Computed values

surface step RuO3(OH)(ads) → RuO4(ads) + H(ads) on CsCl-structured RuSi(110) with mixed Ru/Si termination; harmonic transition-state theory on rev-vdW-DF2 (remark: this method missed its lab check on barriers); log₁₀ of the forward rate constant k_f (s⁻¹) at 200 °C -0.2; log₁₀ of the forward rate constant k_f (s⁻¹) at 300 °C 2.1; log₁₀ of the forward rate constant k_f (s⁻¹) at 400 °C 3.7; log₁₀(k_−1/s⁻¹), reverse step, per site with θ = 1 for each reacting adsorbate, T = 300 °C 4.8
Cu (Fm-3m), Si-O pair (Si on Cu's site and interstitial O), 108-site supercell; RPBE on rescaled r2SCAN geometries (remark: not checked against measurements; only an order of magnitude, with no vibrational entropy); base-10 logarithm of the mass-action constant for pair formation at 100 °C (dilute solution, concentrations per host atom) 11.0; base-10 logarithm of the mass-action constant for pair formation at 400 °C (dilute solution, concentrations per host atom) 6.5